Relaxed structures from a DFT study of a free-standing (010) film of 6 cation layers cut from non-polar orthorhombic (Pbcn) HfO2; indexed on a 4.9 × 5.7 × 5.2 Å cell, with 2 H2O taken up on each face per 25 Å² cell

They can include metastable forms, forms that only their symmetry keeps from distorting, and reference structures, such as a clean host or a free molecule. Many lattices were held, and may come from another functional. Learned potentials proposed many of the starting structures, and made any amorphous part.

A film (8 H, 12 Hf and 28 O atoms), relaxed in r2SCAN+rVV10:
48
Lattice="4.8995 0 0 0 5.2045 0 0 0 34.2" pbc="T T F"
H 0.94 3.548 6.984
H 3.604 0.235 7.627
O 1.385 3.319 7.807
H 2.298 3.802 7.796
O 3.671 4.503 7.842
H 0.31 1.16 9.04
O 1.046 0.5 9.187
O 3.89 2.124 9.17
Hf 4.835 3.863 9.456
Hf 2.523 1.336 10.386
O 1.393 3.056 10.68
O 3.589 4.8 10.752
O 1.381 0.44 12.015
O 3.564 2.214 12.009
Hf 2.441 3.922 12.378
Hf 0.01 1.299 13.233
O 1.107 3.019 13.617
O 3.795 4.798 13.625
O 1.105 0.408 14.855
O 3.803 2.196 14.856
Hf 0 3.905 15.255
Hf 2.454 1.303 16.085
O 1.348 3.009 16.488
O 3.557 4.8 16.492
O 1.346 0.407 17.709
O 3.555 2.198 17.713
Hf 2.448 3.905 18.115
Hf 0.004 1.303 18.945
O 1.1 3.012 19.345
O 3.798 4.8 19.345
O 1.107 0.411 20.576
O 3.795 2.191 20.584
Hf 4.892 3.91 20.967
Hf 2.461 1.289 21.822
O 1.338 2.997 22.192
O 3.522 4.77 22.186
O 1.314 0.412 23.45
O 3.51 2.156 23.519
Hf 2.38 3.876 23.814
Hf 0.068 1.35 24.745
O 1.013 3.089 25.031
O 3.856 4.713 25.014
H 4.593 4.054 25.161
O 1.23 0.711 26.36
H 2.604 1.412 26.404
O 3.516 1.895 26.392
H 1.298 4.979 26.574
H 3.961 1.669 27.216

A film (8 H, 12 Hf and 28 O atoms), relaxed in r2SCAN+rVV10:
48
Lattice="4.8995 0 0 0 5.2045 0 0 0 34.2" pbc="T T F"
H 0.941 2.975 7.019
H 3.344 0.277 7.674
H 2.587 4.051 7.753
O 3.502 4.534 7.774
O 1.277 3.292 7.859
H 0.25 1.131 9.018
O 3.824 2.102 9.102
O 0.988 0.474 9.164
Hf 4.882 3.778 9.402
Hf 2.488 1.308 10.353
O 1.323 3.013 10.706
O 3.528 4.761 10.656
O 1.367 0.418 11.987
O 3.551 2.191 11.957
Hf 2.45 3.915 12.338
Hf 0.011 1.308 13.196
O 1.113 3.018 13.589
O 3.8 4.799 13.577
O 1.1 0.415 14.821
O 3.797 2.202 14.813
Hf 0 3.909 15.217
Hf 2.451 1.31 16.047
O 3.553 4.806 16.45
O 1.343 3.015 16.454
O 1.345 0.414 17.673
O 3.555 2.204 17.674
Hf 2.449 3.911 18.078
Hf 0.004 1.311 18.908
O 1.101 3.019 19.309
O 3.798 4.806 19.307
O 1.107 0.418 20.54
O 3.795 2.197 20.547
Hf 4.892 3.917 20.931
Hf 2.461 1.296 21.787
O 3.521 4.777 22.149
O 1.338 3.004 22.156
O 1.314 0.419 23.415
O 3.51 2.163 23.484
Hf 2.38 3.883 23.779
Hf 0.068 1.357 24.711
O 1.013 3.096 24.995
O 3.856 4.72 24.977
H 4.593 4.06 25.124
O 1.229 0.72 26.328
H 2.603 1.42 26.37
O 3.516 1.902 26.357
H 1.297 4.988 26.542
H 3.961 1.676 27.181

A film (8 H, 12 Hf and 28 O atoms), relaxed in r2SCAN+rVV10:
48
Lattice="4.8995 0 0 0 5.2045 0 0 0 34" pbc="T T F"
H 3.914 4.963 7.001
H 1.556 2.331 7.601
O 1.399 3.278 7.702
H 2.314 3.761 7.679
O 3.621 4.514 7.796
O 1.074 0.506 9.03
H 4.658 1.477 8.952
O 3.914 2.132 9.086
Hf 0.024 4.03 9.331
Hf 2.418 1.292 10.281
O 1.379 3.045 10.582
O 3.585 4.795 10.641
O 1.355 0.409 11.884
O 3.54 2.182 11.913
Hf 2.457 3.89 12.267
Hf 4.895 1.29 13.123
O 1.107 3.003 13.505
O 3.794 4.783 13.519
O 1.111 0.395 14.741
O 3.808 2.182 14.75
Hf 0.01 3.892 15.146
Hf 2.458 1.287 15.976
O 1.355 2.995 16.381
O 3.564 4.786 16.381
O 1.356 0.393 17.604
O 3.566 2.183 17.601
Hf 2.462 3.89 18.007
Hf 0.012 1.292 18.838
O 1.115 2.999 19.242
O 3.812 4.787 19.235
O 1.114 0.405 20.479
O 3.801 2.185 20.466
Hf 0.004 3.895 20.86
Hf 2.465 1.289 21.718
O 1.366 3.014 22.098
O 3.55 4.786 22.071
O 3.597 2.193 23.347
O 1.389 0.443 23.403
Hf 2.429 3.895 23.702
Hf 0.036 1.426 24.657
O 3.927 4.731 24.897
O 1.09 3.104 24.955
H 4.669 4.077 25.034
O 3.641 1.906 26.199
O 1.416 0.668 26.282
H 2.33 1.151 26.309
H 1.573 4.925 26.38
H 3.937 2.342 26.999

A film (8 H, 12 Hf and 28 O atoms), relaxed in r2SCAN+rVV10:
48
Lattice="4.8995 0 0 0 5.2045 0 0 0 34.2" pbc="T T F"
H 0.943 3.528 7.023
H 3.606 0.217 7.665
O 1.388 3.301 7.848
H 2.301 3.784 7.836
O 3.673 4.485 7.879
H 0.311 1.142 9.08
O 1.048 0.483 9.227
O 3.891 2.107 9.209
Hf 4.837 3.846 9.495
Hf 2.524 1.32 10.426
O 1.394 3.04 10.72
O 3.59 4.783 10.789
O 3.567 2.197 12.049
O 1.383 0.424 12.055
Hf 2.444 3.906 12.418
Hf 0.013 1.284 13.274
O 1.11 3.004 13.657
O 3.798 4.783 13.664
O 1.108 0.395 14.897
O 3.805 2.182 14.896
Hf 0.003 3.89 15.296
Hf 2.458 1.289 16.126
O 1.352 2.996 16.53
O 3.561 4.787 16.532
O 1.353 0.394 17.754
O 3.563 2.185 17.75
Hf 2.455 3.89 18.157
Hf 0.006 1.29 18.987
O 1.109 2.997 19.391
O 3.806 4.784 19.383
O 1.106 0.4 20.627
O 3.793 2.181 20.615
Hf 4.896 3.891 21.009
Hf 2.457 1.284 21.866
O 1.356 3.007 22.247
O 3.54 4.78 22.218
O 1.379 0.437 23.549
O 3.584 2.186 23.498
Hf 2.418 3.889 23.851
Hf 0.025 1.419 24.802
O 3.919 4.724 25.041
O 1.081 3.096 25.102
H 4.658 4.068 25.185
O 3.629 1.903 26.345
O 1.404 0.662 26.429
H 2.319 1.144 26.451
H 1.562 4.918 26.527
H 3.959 2.246 27.177

A film (8 H, 12 Hf and 28 O atoms), relaxed in r2SCAN+rVV10:
48
Lattice="4.8995 0 0 0 5.2045 0 0 0 33.9" pbc="T T F"
H 1.052 2.728 7.017
H 3.347 0.276 7.564
H 2.588 4.049 7.64
O 3.501 4.534 7.672
O 1.282 3.297 7.752
H 0.242 1.117 8.922
O 0.991 0.465 9.044
O 3.832 2.09 8.991
Hf 4.881 3.772 9.287
Hf 2.487 1.303 10.244
O 3.528 4.755 10.545
O 1.317 3.002 10.604
O 3.55 2.185 11.845
O 1.366 0.412 11.872
Hf 2.448 3.909 12.227
Hf 0.011 1.303 13.083
O 1.114 3.012 13.48
O 3.8 4.794 13.465
O 1.1 0.409 14.708
O 3.797 2.197 14.7
Hf 4.899 3.905 15.105
Hf 2.45 1.306 15.934
O 1.344 3.011 16.341
O 3.553 4.802 16.339
O 1.343 0.408 17.559
O 3.554 2.2 17.561
Hf 2.449 3.908 17.966
Hf 4.899 1.302 18.795
O 1.1 3.011 19.193
O 3.797 4.799 19.2
O 1.114 0.409 20.42
O 3.799 2.191 20.436
Hf 0.01 3.905 20.817
Hf 2.448 1.305 21.674
O 1.365 3.013 22.029
O 3.549 4.786 22.056
O 1.316 0.399 23.297
O 3.526 2.152 23.357
Hf 2.486 3.905 23.657
Hf 4.88 1.168 24.614
O 0.99 3.066 24.857
O 3.83 4.692 24.91
H 0.24 3.718 24.979
O 1.281 0.695 26.149
O 3.5 1.931 26.23
H 2.587 1.447 26.262
H 3.347 2.879 26.336
H 1.052 0.124 26.883

A film (8 H, 12 Hf and 28 O atoms), relaxed in r2SCAN+rVV10:
48
Lattice="4.8995 0 0 0 5.2045 0 0 0 31.7" pbc="T T F"
H 3.727 1.415 7.047
H 1.4 3.698 7.001
O 1.257 4.656 7.034
H 2.142 5.086 7.175
O 3.421 0.925 7.817
O 0.997 1.809 8.23
H 4.754 2.875 8.268
O 3.998 3.531 8.422
Hf 0.179 0.124 8.965
Hf 2.575 2.302 9.397
O 1.532 4.037 9.749
O 3.711 0.72 10.386
O 1.247 1.178 10.727
O 3.442 3.147 11.159
Hf 2.266 4.761 11.62
Hf 4.69 1.849 12.075
O 0.98 3.482 12.479
O 3.65 0.246 13.035
O 1.216 0.696 13.336
O 3.877 2.686 13.831
Hf 0.184 4.297 14.274
Hf 2.633 1.371 14.726
O 1.433 2.988 15.158
O 3.676 4.973 15.68
O 1.21 0.215 15.974
O 3.449 2.201 16.492
Hf 2.248 3.815 16.928
Hf 4.7 0.894 17.377
O 1.003 2.505 17.822
O 3.666 4.495 18.317
O 1.231 4.941 18.624
O 3.894 1.711 19.161
Hf 0.178 3.341 19.583
Hf 2.631 0.413 20.028
O 1.433 2.035 20.493
O 3.634 4.011 20.929
O 1.171 4.477 21.274
O 3.413 1.196 21.864
Hf 2.261 2.863 22.242
Hf 4.797 0.012 22.706
O 0.95 1.652 23.201
H 4.662 2.684 23.387
O 3.924 3.364 23.472
O 1.511 4.252 23.845
H 2.74 0.04 24.449
O 3.614 0.501 24.606
H 1.22 3.713 24.587
H 3.428 1.445 24.699
